Computed values

[transition-state theory with Eckart tunneling on CCSD(T)//ωB97X-D3(BJ)] exchange reaction Ga(CH3)3(g) + GeH4(g) → GaH(CH3)2(g) + GeH3CH3(g) (remark: not checked against measurements; its basis overbinds saddles with such heavy atoms, so the barrier is probably too low): log10 k at 100 °C (high-pressure limit, k in cm³ molecule⁻¹ s⁻¹) = -33.0, log10 k at 200 °C (high-pressure limit, k in cm³ molecule⁻¹ s⁻¹) = -28.9, log10 k at 300 °C (high-pressure limit, k in cm³ molecule⁻¹ s⁻¹) = -26.2, log10 k at 400 °C (high-pressure limit, k in cm³ molecule⁻¹ s⁻¹) = -24.2
[r2SCAN ΔSCF on r2SCAN+rVV10 geometries] bare TiN (100) substrate, Br atom (bonded to Si, and to Ti of the surface; one of 4 alike) of intact adsorbed SiBr4, 0.86 nm⁻² coverage (remark: not checked against measurements; partly dissociated, with a bond stretched by over 18%; at best metastable, as a reacted form is lower): ΔBE(Br 3d5/2) vs. Br bonded to Si in SiBr4(g) (adsorbate-free surface work function Φ added) = -5.16 eV, Br 3d5/2 BE shift, initial-state part (adsorbate-free surface WF added, reference: Br bonded to Si in gas-phase SiBr4) = -2.60 eV, Br 3d5/2 BE shift due to final-state effects, referenced to Br bound to Si in SiBr4 vapor (WF of the adsorbate-free surface added to the BE) = -2.56 eV